First-principles data

formula  case  functional  remark  result
Ge dangling bond (backed by two Si and one Ge) with B in place of the Ge near the interface of SiO2 on relaxed Si0.5Ge0.5(001)  at a depth of 0.9 Å in the Si₀.₅Ge₀.₅ from interface 1  HSE06  one site in one model; this method missed its lab check  transition level above valence band of Si0.5Ge0.5 (0/-1) 0.53 eV
Ge vacancy with added H near the interface of pseudomorphic Si0.5Ge0.5 on Si(001)  at a depth of 3.5 Å in the Si₀.₅Ge₀.₅ from interface 1  HISS  one site in one model; one charge is only metastable; the same calculation in HSE06 missed its lab check  transition level above valence band of Si0.5Ge0.5 (+1/0) -0.15 eV